Simulation summary

Calculations on a vacancy on the oxygen sublattice complexed with magnesium replacing aluminum in α-aluminum(III) oxide (spin-polarized, total moment 1 μB at charge state 0 and 0 μB at charge state -1) with DD-r2SCAN (remark: such values missed their lab check) yield a classical (Franck-Condon) emission energy for radiative electron capture at charge 0 of 2.63 eV, an E_opt (vertical), electron photoionization to the conduction band from charge -1 of 5.97 eV, a photon energy of vertical emission on hole capture at charge -1, if radiative of 4.18 eV and a vertical absorption energy for exciting a valence band electron to the defect at charge 0 of 7.52 eV. With DFT (PBEsol), we obtain for the band of the skeletal bend at N bonded to two C and Mo (mixed with the Mo-N stretch of N bonded to two C and Mo; one mode per cell) at the reacting site after the step O-H* + Mo(NtBu)2(NMe2)2 → O-Mo(NtBu)2(NMe2)* + HNMe2 on SiO2(101) (α-cristobalite, 4.9 single silanols/nm²) (1.6 nm² surface cell) (remark: such values missed their lab check in r2SCAN+rVV10; the product may have lower forms) a harmonic frequency ω of 321 cm-1. Calculations on the band of the C-C stretch of CH3 bonded to C (mixed with the rock of CH3 bonded to C; the 2nd highest in wavenumber of 3 such; 2 modes per cell) at the reacting site after the step N-H* + Mo(NtBu)2(NMe2)2 → N-Mo(NtBu)2(NMe2)* + HNMe2 on β-Si3N4(0001) with 6.0 NH2 and 6.0 NH per nm² (1.5 nm² cell) with rev-vdW-DF2 (remark: not checked against measurements; the product may have lower forms) yield an IIR per cell (E ⊥ surface) of 0.6 km/mol. Calculations on polar orthorhombic (Pca21) ZrO2 with In on 6.25% of the cation sites and compensating vacancies on 1.56% of the O sites ((111) film at 0% biaxial strain, one quasi-random Zr30In2O63 cell, uniform polarization reversal with the polar and spacer layers swapping roles) with r2SCAN+rVV10 (remark: not checked against measurements) yield a ferroelectric switching barrier of 35.1 meV per formula unit, a total energy change on polarization reversal with the dopant configuration frozen of 9.6 meV per formula unit, a switched charge density along c divided by two (Ps) of 49.6 μC/cm² and an OOP spontaneous polarization of 28.9 μC/cm². With r2SCAN on HSE06 geometries, we obtain for gallium replacing zirconium complexed with fluorine replacing oxygen in monoclinic zirconium(IV) oxide (charge -1, spin 1/2, on the O site with 3 Zr at a mean 2.09 Å, about C1 symmetry, nucleus: Ga with 3 O at 1.92 to 2.07 Å, part of the defect and with the most spin) (remark: this charge is never the stable one; the isotropic part lacks core polarization; in a test radical the isotropic part was over 25% off the all-electron value) a ⁶⁹Ga isotropic hyperfine coupling of 7312 MHz and a ⁶⁹Ga anisotropic hyperfine parameter b (A∥ = a + 2b) of 41.7 MHz. Calculations on the reaction N2H4 → NHNH2* + H* (dissociative adsorption) on bare Cu(110) surface (1.08 nm² supercell) with rev-vdW-DF2//r2SCAN+rVV10 (remark: not checked against measurements) yield an adsorption energy prior to reaction, negative for binding of -1.23 eV, a reaction energy ΔE, separated reactants → product of -0.65 eV and a reaction energy for the lowest-energy site found, from separated reactants to product of -0.89 eV. Calculations on an O atom (bonded to 4 In at 2.14 to 2.48 Å) in amorphous In-Ga-Zn oxide (In:Ga:Zn = 2:1:3) (defect-free, quenched sample 5) with r2SCAN with semicore states (remark: such values missed their lab check; a learned potential made the glass) yield an oxygen-17 quadrupolar coupling C_Q of -3.41 MHz. With DFT (r2SCAN), we obtain for Ta substituting for Cu at the (112)[1-10] symmetric tilt grain boundary in θ-CuAl2 (substituting for Cu 1.5 Å from the boundary plane, one solute atom per 0.83 nm²) (remark: not checked against measurements) a bulk-to-segregation-site energy difference for the solute, substitutional in bulk CuAl2 as reference (negative = exothermic segregation) of -0.78 eV. With DD-PBE0 on HSE06 geometries, we obtain for lithium replacing zinc complexed with hafnium replacing indium in monoclinic InGaZnO4 (indium gallium zinc oxide) (P2/m) (Ga and Zn ordered in rows, charge +1, spin 1/2, on the In site with 6 O at a mean 2.19 Å, about C1 symmetry, nucleus: Hf with 7 O at 2.05 to 2.36 Å, part of the defect, 4.34 Å from the atom with the most spin) a site spin magnetisation (Voronoi-cell integration) of 0.000 electrons. With r2SCAN+rVV10, we obtain for Mn 6-atom cluster supported on TiN(111) with a complete F layer occupying the next layer of N sites (remark: an idealized termination; this method missed its lab check; reactions weren't searched for, so a lower one may exist) an energy of the surface-bond-breaking configuration relative to the lowest-energy intact configuration of -0.98 eV. With hybrid DFT (HSE06), we obtain for tellurium replacing oxygen in β-gallium sesquioxide (charge +1, spin 1/2, on the O site with 3 Ga at a mean 1.91 Å, about Cs symmetry, nucleus: Ga with 6 O at 1.94 to 2.10 Å, 4.37 Å from the atom with the most spin, mean of 2 alike) (remark: this charge is never the stable one; the isotropic part lacks core polarization) a gallium-69 hyperfine parameter along the principal axis of weakest coupling of 15.3 MHz, an intermediate-magnitude principal value of the ⁶⁹Ga hyperfine tensor of 15.6 MHz and a principal value of A(⁶⁹Ga) with the greatest magnitude of 22.9 MHz. Calculations on a primary knock-on aluminum atom in hexagonal AlN (aluminium nitride) (P63mc) (one trajectory in a 192-atom wurtzite supercell at 0 K, primary knock-on atom bound to 4 N and given 106 eV of kinetic energy, impulse approx. 3° from [000-1] and 69° from aiming at a bonded neighbour, launch line offset 0.2 Å from the N atom 3.1 Å ahead) with r2SCAN molecular dynamics yield a PKA kinetic energy at t = 405.61 fs of 0.20 eV. With PBEsol on r2SCAN+rVV10 geometries, we obtain for an isolated slab of 6 cation layers cleaved from bulk Fm-3m fluorite CeO2 parallel to (100) (1 HF adsorbed on each surface per 29 Å² cell) (remark: not checked against measurements; sensitive to the arrangement of H) an abs(E_vac(top face) − E_vac(bottom face)) of 0.00 eV. Calculations on an H atom (neighbours Ga at 1.70 Å (which has 5 O), Ga at 1.76 Å (4 O); nearest O at 2.37 and 2.40 Å) at an O vacancy holding one H (charge 0; as H on metal; the missing O was bonded to 4 Ga; nearest metals Ga at 1.7 Å, Ga at 2.0 Å, Ga at 2.1 Å, Ga at 2.1 Å and Ga at 3.3 Å) in a-InGaO (In:Ga = 1:2) with LAK on r2SCAN geometries (remark: a learned potential made the glass; this form is never the stable one in HSE06) yield a s-like net spin within the atom's PAW radius of 0.002 electrons. Calculations on the protolytic elimination of HI from SiH2INH2 + NH3 to form SiH2(NH2)2 in the gas phase with PBE0-D3(BJ)//ωB97X-D3(BJ) (remark: the same calculation in ωB97M-V missed its lab check on activation energies; a lower saddle may exist) yield a TS enthalpy at 298 K relative to separated reactants (singlet pathway, step 1 of 2) of 29.2 kJ mol⁻¹. With DFT (r2SCAN), we obtain for an O atom (bonded to 1 Ga and 2 Zn; 2.87 Å from the defect) at an O vacancy (charge +2; the missing O was bonded to 4 Zn; nearest metals Zn at 2.1 Å, Zn at 2.4 Å, Zn at 2.6 Å, Zn at 3.0 Å and Ga at 3.2 Å) in a-GaZnO (Ga:Zn = 1:5) (remark: not checked against measurements; a learned potential made the glass; includes a lasting rearrangement of the glass; without the cell's charged background, about 0.2 eV higher per unit of positive charge; with the core hole its sign may differ) a ΔEB(O 1s, initial state) with respect to the pristine-film O average of -0.04 eV and a defect-induced initial-state shift in the O 1s binding energy of the same atom of 0.06 eV. Calculations on an In atom (bonded to 5 O; to 6 O without the defect; 2.50 Å from the defect) at an O vacancy (charge +2; the missing O was bonded to 3 In and 1 Ga; nearest metals In at 2.4 Å, In at 2.5 Å, In at 2.5 Å, Ga at 2.5 Å and Ga at 3.2 Å) in a-In–Ga–Zn–O with cation ratio In:Ga:Zn = 1:4:1 with DFT (r2SCAN) (remark: not checked against measurements; a learned potential made the glass; includes a lasting rearrangement of the glass; without the cell's charged background, about 0.2 eV higher per unit of positive charge; with the core hole its sign may differ) yield a ΔEB(In 1s, initial state) with respect to the pristine-film In average of 0.15 eV and a defect-induced initial-state shift in the In 1s binding energy of the same atom of 0.17 eV. With DLPNO-CCSD(T)/CBS//B3LYP-D4 plus ωB97M-V/SMD solvation, we obtain for neutral Si–O bond hydrolysis in Si(OH)F2–OSiH3 (SiO2 cluster model) in water (no further explicit waters, etchant at 1 mol/L, associative path) (remark: this method missed its lab check) a free energy of the pre-reaction complex with respect to the isolated reactants at 25 °C of 4.1 kJ mol⁻¹, an activation free energy from the separated reactants to the first transition state (Si–O bond formation) at 25 °C of 36.2 kJ mol⁻¹, a G_rel of the intermediate (adduct, 25 °C, separated reactants as reference) of 35.5 kJ mol⁻¹, a Gibbs energy of the Si–O cleavage/H-transfer transition state TS2 at 25 °C relative to the reactants at infinite separation of 131.5 kJ mol⁻¹ and a free energy of the product complex with respect to the isolated reactants at 25 °C of 24.6 kJ mol⁻¹. With HISS, we obtain for H interstitial near the amorphous La2O3/amorphous HfO2 interface (amorphous HfO2 layer, 2.6 Å away from interface 1, bonded to 1 oxygen when the charge is +1, and to 1 hafnium and 2 lanthanum when it is -1) (remark: one site in one model; the H stays a proton, with its electrons on the stack's own atoms; not converged with the cell's size; a charge may be bound only by the small cell; its depth differs with its charge; the same calculation in HSE06 missed its lab check) an effective correlation energy U for defect charge q = 0 of -2.92 eV. With RPBE, we obtain for a 4-atom Bi cluster on bare ZrN(100) (lowest form found, unreacted with the surface) (remark: the same calculation in r2SCAN+rVV10 missed its lab check; the program warned about an electronic state) an E_(N−1) + E1 − EN (adsorbed clusters and isolated adatom) of 0.42 eV. Calculations on wurtzite-structure GaN containing 25 at.% zinc and 25 at.% germanium relative to total cations (zero stress, single Ga24Zn12Ge12N48 SQS, lowest-energy unconstrained switching path found, 48 f.u. reversed) with r2SCAN+rVV10 (remark: not checked against measurements) yield a ferroelectric switching barrier of 116.0 meV per formula unit. Calculations on a hydroxyl's O at an O vacancy holding two H (charge +2) in a-InZnO (In:Zn = 1:2) with DFT (r2SCAN) (remark: such values missed their lab check; a learned potential made the glass) yield an average magnitude of C_Q = e²qQ/h for ¹⁷O across 7 sites of 5.41 MHz, a minimum magnitude of the ¹⁷O quadrupolar coupling constant C_Q over 7 sites of 4.32 MHz, a ¹⁷O NMR quadrupolar coupling magnitude abs(C_Q), highest of 7 sites of 6.52 MHz and a site-to-site variation in the absolute ¹⁷O quadrupole coupling constant C_Q (1σ, 7 sites) of 0.84 MHz. Calculations on the aqueous Ge–O bond-breaking reaction between H2O and Ge(OH)F2-OSiH3 (a molecular model of the oxide of SiGe) (3 additional explicit water molecules, pure water, associative mechanism) with ωB97M-V/C-PCM//B3LYP-D4 (remark: this method missed its lab check; the change with temperature is unreliable) yield a log₁₀(k_TST/s⁻¹) per bond (pure H₂O, 80 °C) of 8.2 and a log₁₀(k_TST/s⁻¹) per bond (pure H₂O, 160 °C) of 7.5. With hybrid DFT (HSE06), we obtain for niobium replacing magnesium in MgO (magnesium monoxide) (spin-polarized, total moment 0 μB at charge state +3 and 1 μB at charge state +2) (remark: such values missed their lab check) an emission linewidth at 0 K for hole capture by the +2 charge state of 0.73 eV.